Computed values

monoclinic In₂Ga₂As₃Sb (#8), (010) face, d_slab = 6.3 Å
functional: GGA-PBEsol
surface energy γ: 0.5 J/m^2